Calculated properties

r2SCAN on HSE06 geometries predicts that the Cr_Al defect in wurtzite AlN (charge 0, spin 3/2, about Cs symmetry, nucleus: Al with 4 N at 1.89 to 1.90 Å, 3.11 Å from the atom with the most spin, mean of 2 alike) (remark: the isotropic part lacks core polarization) has an isotropic ²⁷Al HFCC of 6.86 MHz and a ²⁷Al anisotropic hyperfine constant b (A∥ = a + 2b) of 0.75 MHz.

optB88-vdW//rev-vdW-DF2 gives the cyclo-C(CH3)CH2CH2CH2CH2 adsorption structure on HfN(100) with Hf/N surface termination (remark: the same calculation in rev-vdW-DF2 missed its lab check) a formation energy w.r.t. CH4(g) + H2(g) of 3.45 eV.

r2SCAN predicts that an O atom (bonded to 3 In and 1 Ga; 3.07 Å from the defect) at an O vacancy (charge 0; the missing O was bonded to 3 In and 1 Ga; nearest metals In at 1.7 Å, Ga at 1.8 Å, In at 2.2 Å, In at 2.6 Å and Ga at 3.0 Å) in amorphous In-Ga oxide (In:Ga = 1:1) (remark: such values missed their lab check; a learned potential made the glass) has an oxygen-17 quadrupolar coupling C_Q of 3.60 MHz and a η (EFG) of 0.72.

r2SCAN on r2SCAN+rVV10 geometries gives a Cl atom (bonded to W, and to Si of the surface; one of 3 alike) of intact adsorbed WCl5 on clean Si-Co-Si trilayer-terminated CoSi2(111) (0.91 nm⁻² coverage) (remark: may be in another magnetic state; at best metastable, as a reacted form is lower) a net Bader charge of the chlorine atom in the ground state of -0.62 e, a net Bader charge of the core-ionized chlorine atom, core-hole charge included of -0.06 e and an increase in the adsorbate's Bader electron population with the core hole (an overestimate of the charge transfer) of 0.63.